Calculated properties

formula; symmetry; system; theory; binding energy for single-H insertion [eV]; lattice volume expansion due to a single hydrogen interstitial [Å3]; change in the cell's net magnetic moment due to a single hydrogen interstitial [Bohr magnetons]
Ru₃Sn₄Sb₃; No. 229; hydrogen interstitial (Hᵢ); r2SCAN meta-GGA; -0.91; 6.1; 0.00